Computed values

Crystal	Space group	Case	Functional	Result
NaLiBi2O6	No. 146	on the lattice of NaLiNb2O6	PBEsol	mean nearest-neighbour distance 2.049 Å
ordered In0.5Ga0.5Sb	No. 156	-2% biaxial strain in the (0001) plane	PBEsol	lattice parameter along the a axis 4.365 Å; cell parameter along the c axis 7.427 Å; ρ 5.800 g cm⁻³; mean nearest-neighbour distance 2.678 Å; min. In–1NN distance 2.750 Å; longest In–neighbour distance in the first coordination sphere 2.814 Å